{"compound": "tetragonal Ti2WAl9", "space_group": "P4/mmm, #123", "system": "-2.4% axial strain along [001] at fixed cross-section", "method": "PBEsol", "nearest-neighbor distance averaged over all atoms [Å]": 2.727, "smallest first-neighbour distance of aluminum [Å]": 2.703, "longest Al bond length in the first coordination shell [Å]": 2.800}
{"compound": "orthorhombic Fe3CoPd4Ni4", "space_group": "Pmm2, #25", "system": "(001) biaxial strain, ε∥ = +1.6%, ε⊥ = 0", "method": "PBEsol", "nearest-neighbor distance averaged over all atoms [Å]": 2.573, "smallest first-neighbour distance of cobalt [Å]": 2.565, "longest Co bond length in the first coordination shell [Å]": 2.606}
{"compound": "SrSiP", "space_group": "R3", "system": "on the lattice of SrSiAs", "method": "PBEsol", "nearest-neighbor distance averaged over all atoms [Å]": 2.649, "average of the 3 shortest interatomic distances from the P site [Å]": 2.518}
{"compound": "trigonal LaYSe3", "space_group": "P3m1, #156", "system": "using the LaYS3 cell parameters", "method": "PBEsol", "nearest-neighbor distance averaged over all atoms [Å]": 2.790, "mean distance between the Se site and its first-shell neighbors [Å]": 3.087}